{"compound": "bare TiN(100) versus amorphous HfO2 with 6.7 OH per nm²", "system": "initial uptake of ZrCl4 with no inhibitor, under 10 Pa of precursor", "method": "transition-state theory on r2SCAN+rVV10 (no better than guessing on published processes)", "remark": "this method missed its lab check on sticking probabilities; first steps on ideal surfaces, not a film's selectivity; one patch of a glass that a learned potential made; this approach missed its lab check on selectivity; uptake on HfO2 may be too high; uptake on TiN(100) may be too high", "orders of magnitude in uptake-rate ratio, TiN(100) over HfO2, at 150 °C": 0.0, "orders of magnitude in uptake-rate ratio, TiN(100) over HfO2, at 250 °C": 0.0, "orders of magnitude in uptake-rate ratio, TiN(100) over HfO2, at 350 °C": 0.0}